{"formula": "Na_i in amorphous GeSe", "case": "charge state +1, averaged over cells", "xc": "HSE06 on r2SCAN geometries", "remark": "not checked against measurements; a learned potential made the glass", "barrier to migrate 10 Å from its lowest site [eV]": 0.73}
{"formula": "complex of one oxygen vacancy and 2 fluorine atoms near the a-ZrO₂/a-Al₂O₃ interface", "case": "at a depth of 0.1 Å in amorphous Al₂O₃ from interface 1", "xc": "hybrid DFT (HSE06)", "remark": "one site in one model; this method missed its lab check", "isotropic O-17 hyperfine coupling of the atom with the most spin (charge state +1) [MHz]": -51.9}
{"formula": "single P atom adsorbed on clean MgO(100)", "xc": "HSE06+D3(BJ)//r2SCAN+rVV10", "remark": "not checked against measurements", "adsorption energy from the free atom (negative if bound) [eV]": -1.460}
{"formula": "O_ad on the (101̄1) face of Ru", "case": "oxygen coverage of 1.5 nm⁻², most stable position", "xc": "rev-vdW-DF2", "remark": "this method missed its lab check on pure metals", "adsorption energy (O taken from gaseous H2O minus H2, negative if exothermic) [eV]": -0.68}
{"formula": "amorphous-phase HfOF₂", "case": "reaction Hf* + F* + HI(g) → HfI* + HF(g) at a top Hf atom (originally bonded to 6 F), lateral cell area of 1.39 nm²", "xc": "rev-vdW-DF2//r2SCAN+rVV10", "remark": "not checked against measurements; one site of one small amorphous model", "reaction energy of the ligand's uptake [eV]": 0.44}
{"formula": "solid C8H18Si2 (SMILES C[Si](C)(C)C#C[Si](C)(C)C)", "case": "crystal of discrete molecules packed in P21/c, 2 f.u. in the primitive cell", "xc": "PBE0-D4//rev-vdW-DF2", "remark": "the same calculation in rev-vdW-DF2 missed its lab check on differences between like compounds; melting and decomposition are ignored; a very soft mode may overstate the entropy and pressure", "log10 of the vapor pressure in Pa (-25 °C)": 1.0}
{"formula": "first transition state in the aqueous cleavage of the Si-N bond of Si(NH2)(OH)2-NH2 (a cluster model of silicon nitride) by F⁻ with NH4⁺", "case": "3 further explicit waters, etchant at 1 mol/L, its parts already together, associative path; at this point: Si-F forms", "xc": "ωB97M-V/SMD//B3LYP-D4", "Si-N Wiberg bond order (bond to the leaving group)": 0.76, "intrinsic atomic orbital charge on the central Si [e]": 1.83, "intrinsic atomic orbital charge on the leaving N [e]": -1.01, "Si-F Wiberg bond order (forming bond)": 0.18}
{"formula": "6-atom Ta cluster on clean beta-phase Si₃N₄(0001)", "case": "unreacted with the surface", "xc": "r2SCAN+rVV10", "remark": "this method missed its lab check; an atom lies within the surface; rests on an intact structure that is metastable against reacting with the surface; the surface is metastable, as it has a lower form; the flat form isn't level", "energy of the heaped or upright form less the flat-lying form [eV]": 0.75}
{"formula": "substitutional Si on the Ti site in amorphous Ti₄₇N₃₃O₂₀", "case": "averaged over the different sites", "xc": "DFT (r2SCAN)", "remark": "not checked against measurements; a learned potential made the glass; only 1 site gave a value; sites were chosen for an easy hop of the host's atom", "binding energy to a neighbouring Ti vacancy (positive if they attract) [eV]": 0.53, "activation energy of the vacancy hop relative to Ti's own (barrier difference less binding) [eV]": -1.01}
{"formula": "rearranged form of amorphous Al2O3 with F", "case": "one impact of a neutral 25 eV H atom, incident along the normal, aimed at a point 0.1 Å from the highest Al atom, on a line that passes 0.84 Å from F 1.3 Å above the top and 0.10 Å from Al at the top, slab at 0 K", "xc": "r2SCAN molecular dynamics", "remark": "not checked against measurements; one trajectory, not a mean; a learned potential made the glass", "kinetic energy of the reflected H [eV]": 22.01, "share of its energy that the reflected H keeps [%]": 88.1, "exit angle of the reflected H (from the normal) [degrees]": 43, "scattering angle of the reflected H (from its incident direction) [degrees]": 137}
{"formula": "gaseous Hf(SH)", "case": "name: (sulfanyl)hafnium", "xc": "PBE0-D3(BJ)//ωB97X-D3(BJ)", "remark": "not checked against measurements; the neutral has a lower form; this method's vertical and adiabatic electronic energies are in an impossible order, so at least one is poor", "adiabatic electron affinity (the anion is rearranged) [eV]": 2.71}
{"formula": "amorphous In-Ga-Zn oxide (In:Ga:Zn = 4:2:3)", "case": "O atom (bonded to 2 In and 2 Ga; to 1 In and 2 Ga without the defect; 3.38 Å from the defect) at an O vacancy (charge 0; the missing O was bonded to 2 In and 1 Zn; nearest metals In at 1.8 Å, Zn at 2.0 Å, In at 2.1 Å, In at 3.5 Å and Ga at 3.5 Å)", "xc": "DFT (r2SCAN)", "remark": "such values missed their lab check; a learned potential made the glass", "quadrupole coupling C_Q of ¹⁷O [MHz]": 3.04, "field-gradient asymmetry η": 0.77}
{"formula": "w-aluminum nitride", "case": "defect pair of Zn on the Al site and Ti on the Al site (Zn_Al–Ti_Al), charge +1, spin 1/2, about Cs symmetry, nucleus: Zn with 4 N at 1.95 to 2.21 Å, part of the defect, 2.21 Å from the atom with the most spin", "xc": "r2SCAN on HSE06 geometries", "quadrupole coupling eQVzz/h of ⁶⁷Zn [MHz]": 46.2, "net spin on the atom (in its Voronoi cell) [electrons]": 0.056}
{"formula": "polar orthorhombic (Pca21) Hf₀.₅Zr₀.₅O₂ with Sc on 6.25% of the cation sites and Cl on 3.12% of the anion sites", "case": "stress-free, single Hf₁₅Zr₁₅Sc₂O₆₂Cl₂ special quasirandom structure, lowest-barrier path found without constraints for polarization reversal in 32 formula units", "xc": "DFT (PBEsol)", "remark": "not checked against measurements", "switching barrier [meV per formula unit]": 41.5}
{"formula": "sphalerite zinc selenide", "case": "interstitial K (Kᵢ)", "xc": "r2SCAN with HSE06 band edges", "remark": "a lower state may be missing", "highest stable charge [e]": 1, "lowest stable charge [e]": 0.00}
{"formula": "tantalum", "sg": "Im3̄m", "case": "Sc diffusion by exchange with a vacancy, substitutional on the Ta site, paired with V_Ta", "xc": "PBEsol on r2SCAN geometries", "remark": "not checked against measurements", "migration barrier (in all three dimensions) [eV]": 0.86, "top of the highest hop in which the guest moves (above the lowest guest-vacancy pair) [eV]": 0.36, "solute-vacancy binding energy (positive if they attract) [eV]": 0.59}
{"formula": "W(CO)₆(ads) on clean Pd(111)", "case": "undissociated, 0.95 molecules/nm²", "xc": "rev-vdW-DF2", "remark": "the same calculation in r2SCAN+rVV10 missed its lab check; at best metastable, as a reacted form is lower in r2SCAN+rVV10", "adsorption energy (negative if bound) [eV]": -2.16}
{"formula": "aqueous [Ba(H2PO4)(H2O)8]⁺", "case": "capped square antiprismatic, singlet, ligand bound by 1 phosphoryl O, protonated at phosphoryl O ×2; ligand, in any protonation state: phosphate", "xc": "B3LYP-D4/C-PCM with no outer waters", "bond length from Ba to the ligand's phosphoryl O [Å]": 2.745, "shortest bond length from Ba to water [Å]": 2.807, "longest bond length from Ba to water [Å]": 2.961}
{"formula": "t-HfO₂:Be (P42/nmc) with 3.12% Be on the cation sublattice and 1.56% charge-compensating V_O on the O sublattice", "case": "polar-phase (111) in-plane lattice, ε_∥ = -2%, this phase in its lowest-energy epitaxial orientation, single quasirandom Hf₃₁BeO₆₃ supercell", "xc": "HSE06 on r2SCAN+rVV10 geometries", "remark": "not checked against measurements; the tetragonal cell is distorted, and is tetragonal only on average", "theoretical band gap (counting any defect levels) [eV]": 5.95}
{"formula": "ZrC", "sg": "Fm-3m", "case": "Os migration by the interstitial mechanism", "xc": "RPBE on r2SCAN geometries", "remark": "not checked against measurements", "migration barrier (in all three dimensions) [eV]": 0.91, "solution energy at the highest saddle (against bulk Os) [eV]": 8.91}
{"formula": "Pt(111) (clean surface)", "case": "C atom (in CO; bonded to O, and to 3 Pt of the surface; one of 2 alike) of the adsorbed product of the step Co(C5H5)(CO)* → Co(C5H5)* + CO* (earlier: CoCp(CO)2 dissociates at its bond to CO), adsorbate coverage of 0.94 per nm²", "xc": "r2SCAN ΔSCF on r2SCAN+rVV10 geometries", "remark": "its lab check passed, but had no case like this; the program warned about the relaxation's electronic state; the product may have lower forms", "core-level C 1s binding energy (from the Fermi level, calibrated to one measured line) [eV]": 285.76}
{"formula": "C solute at the bcc W Σ17(530)[001] STGB", "case": "interstitial impurity, 3.42 impurity atoms per nm²", "xc": "PBEsol + Landauer transport", "remark": "the same calculation in r2SCAN missed its lab check on pure metals' clean boundaries; the solute changed the boundary's structure; may not be converged", "specific resistance added to the clean boundary's [fΩ m²]": -0.19, "specific resistance [fΩ m²]": 1.20, "mean electron reflection probability [%]": 52.6, "Landauer conductance per area [×10¹⁵ S/m²]": 0.4373}
{"formula": "amorphous In-Zn-O with In:Zn = 5:1", "case": "In atom (bonded to 5 O; to 4 O without the defect; 2.99 Å from the defect) at an O vacancy (charge +2; the missing O was bonded to 3 In; nearest metals In at 2.3 Å, In at 2.5 Å, In at 3.0 Å, In at 3.6 Å and In at 3.7 Å)", "xc": "DFT (r2SCAN)", "remark": "not checked against measurements; a learned potential made the glass; includes a lasting rearrangement of the glass; without the cell's charged background, about 0.2 eV higher per unit of positive charge; with the core hole its sign may differ", "initial-state In 1s binding-energy shift (relative to its element's mean in the defect-free film) [eV]": 0.26, "initial-state In 1s binding-energy shift (relative to the same atom without the defect) [eV]": 0.08}
{"formula": "amorphous Ga-Zn-O with Ga:Zn = 2:1", "case": "O atom (bonded to 3 Ga; to 4 Ga without the defect; 3.97 Å from the defect) at an O vacancy holding two H (charge +2; as one H on metal and a hydroxyl; the missing O was bonded to 2 Ga and 1 Zn; nearest metals Ga at 1.7 Å, Zn at 2.0 Å, Ga at 2.5 Å, Zn at 2.9 Å and Ga at 3.1 Å)", "xc": "DFT (r2SCAN)", "remark": "such values missed their lab check; a learned potential made the glass; includes a lasting rearrangement of the glass", "quadrupole coupling C_Q of ¹⁷O [MHz]": 5.51, "field-gradient asymmetry η": 0.34}